| Formula | Symmetry | Functional | ρ [g/cc] | E_compound − E_competing phases [meV atom⁻¹] | D(E_F) [per eV per atom] | experimental value |
|---|---|---|---|---|---|---|
| Ta3Ge | Cmcm | DFT-PBEsol | 14.93 | 111 | 0.64 | Ta3Ge (Fe3P type, I-4): density 14.83 g/cm³ (X-ray density, X-ray powder diffraction) |